Simulation summary

Crystal, System, Method, Remark, Result
amorphous SiO2 slab with an areal density of 4.1 OH per nm², "etch step (*O)3SiF + H2O(g) → (*O)2SiF(OH) + *OH (H2O breaking the Si-O back bond), initial bond lengths at one Si site: Si–F 1.59 Å, Si–O 1.60, 1.63, 1.63 Å, cell area 1.45 nm²", RPBE//r2SCAN+rVV10, "not checked against measurements; one patch of a glass that a learned potential made; one site of one small amorphous model; the reference surface relaxed to a lower form; the surface is metastable, as it has a lower form", "ΔE_ads before reaction (negative if bound) -0.37 eV; ΔE from the separated reactants to the product -0.95 eV; reaction energy from the separated reactants to the product, at the best site found -0.89 eV"
"Si(111) with a full layer of H, one on each top Si atom", "etch step (*Si)3SiH + H2O2(g) → (*Si)2SiH(OH) + *Si(OH) (H2O2 breaking the Si-Si back bond), 1.15 nm² surface cell", rev-vdW-DF2//r2SCAN+rVV10, not checked against measurements, ΔE_ads before reaction (negative if bound) -0.17 eV; ΔE from the separated reactants to the product -3.22 eV